DFT results

* Sb substituting for Si at the (103)[010] symmetric tilt grain boundary in C11b WSi2, one solute atom per 1.00 nm²: DFT (r2SCAN) (remark: not checked against measurements) segregation energy from a substitutional site in bulk WSi2 (negative if bound) (most stable site) -0.44 eV